Simulation summary

At the PET-MAD-S 1.6 (machine-learned potential) level, Ni2Ge in Pnma (-0.75% biaxial strain in the (001) plane) shows an energy relative to the unstrained cell of 0.799 meV/atom and a mean in-plane stress, positive in tension of -1.509 GPa.